DFT results

- Ni$_{2}$Pd (P-3m1, No. 164): revPBE density of electronic states g(E) within roughly 0.2 eV on either side of the Fermi level 1.710 states/eV per atom, average v$_{F}$ 2.463 10⁵ m/s, degree of spin polarisation around E$_{F}$ -77.54 %, highest spin magnetic moment among all atomic sites 0.803 μ_B
- Tl (P63/mmc), at 4.5 GPa: PBE+D3(BJ) in-plane ρλ product 10.94 10⁻¹⁶ Ω m², ρ × λ parallel to the c axis 7.852 10⁻¹⁶ Ω m²